Simulation summary

AgCu2Sn in P21/m
functional: PBE+D3(BJ)
density of states within about 0.2 eV of the Fermi level: 0.255 states/eV per atom